Calculations on Cs2Ag2HfTe4 [C222] with r²SCAN+rVV10 yield an average Bader volume of Cs of 38.9 Å³, an average Bader volume of Ag of 24.5 Å³, an average Bader volume of Hf of 16.7 Å³ and an average Bader volume of Te of 45.3 Å³. With r²SCAN, we obtain for Sr2Ir4Sn3Sb [P-4m2] an average Bader volume of Sr of 18.4 Å³, an average Bader volume of Ir of 26.0 Å³, an average Bader volume of Sn of 19.9 Å³ and an average Bader volume of Sb of 21.6 Å³.